Computed values

Crystal & System & Method & Remark & d_C-H [Å] & Bonded C–C distance [Å] & z − z(top heavy atom of the adsorbate-free surface) [Å] \\
\hline
hydroxylated α-cristobalite SiO$_2$(101) (single silanols, 4.9 OH/nm²) & C atom (in C9H23HfN3; bonded to 3 H and C; one of 3 alike) of the adsorbed product of the step O-Hf(NEtMe)3* + H → O-Hf(NEtMe)2(NMeCHMe)* + H2 (earlier: Hf(NEtMe)4 binds at O-H and loses NEtMe as HNEtMe), surface coverage 0.61 nm⁻² & r²SCAN+rVV10 & the product may have lower forms & 1.09 & 1.52 & 3.2 \\